compound & space group & theory & magnetization M [μB/atom] \\
\hline
KNbO2 (potassium niobium oxide) & P63/mmc, No. 194 & r2SCAN+rVV10 & 0.00 \\
RhAsS & P213, No. 198 & r2SCANh & 0.00 \\